Calculated properties

r2SCAN+rVV10 gives monoclinic K$_{3}$GeSe$_{3}$ (space group No. 12) an average second-order on-site IFC of K atoms of 29 N/m, an average second-order on-site IFC of Ge atoms of 216 N/m and an average second-order on-site IFC of Se atoms of 87 N/m. r2SCAN+rVV10 predicts that rhombohedral In$_{7}$Te$_{10}$ (space group No. 155) has an average second-order on-site IFC of In atoms of 112 N/m and an average second-order on-site IFC of Te atoms of 93 N/m. r2SCAN+rVV10 predicts that monoclinic SbP$_{5}$ (space group No. 8) has an average second-order on-site IFC of Sb atoms of 147 N/m and an average second-order on-site IFC of P atoms of 171 N/m. r2SCAN+rVV10 predicts that monoclinic GeTeSe (space group No. 11) has an average second-order on-site IFC of Ge atoms of 90 N/m, an average second-order on-site IFC of Te atoms of 74 N/m and an average second-order on-site IFC of Se atoms of 95 N/m. r2SCAN+rVV10 predicts that TaCl4 (space group C2/m) has an average second-order on-site IFC of Ta atoms of 322 N/m and an average second-order on-site IFC of Cl atoms of 113 N/m. r²SCAN predicts that B2 ScRu has an average second-order on-site IFC of Sc atoms of 126 N/m and an average second-order on-site IFC of Ru atoms of 121 N/m. r²SCAN gives rhombohedral Cm$_{6}$HfO$_{12}$ (space group No. 148) an averaged Cm onsite IFC of 217 N/m, an average second-order on-site IFC of Hf atoms of 288 N/m and an average second-order on-site IFC of O atoms of 129 N/m. r2SCAN+rVV10 gives AuF2 (space group Cmce) an average second-order on-site IFC of Au atoms of 244 N/m and an average second-order on-site IFC of F atoms of 90 N/m.